DFT results

Mn4OsIr2Ga (I-4m2)
functional: r²SCAN
net magnetization μ₀M with unconstrained spin directions: 0.00 T
EFM − E_min (minimum over collinear and non-collinear orders): 240 meV per magnetic atom